Calculated properties

crystal, symmetry, system, theory, remark, calculated bandgap [eV]
BaHfFe2Si2, P4mm, -, DFT (LDA), -, 0.00
Sc2InN3, Immm, +2.4% (001) biaxial strain, DFT-HSE06, -, 2.29
Pb3S2Se, Cmcm, -, DFT-PBEsol, "doubtful: the cells may differ in a second way, such as a distortion that only some of them made, so their differences needn't come from the stated change", 0.40
cubic PbTiO3, Pm-3m, at 4 GPa, PBE0, -, 3.37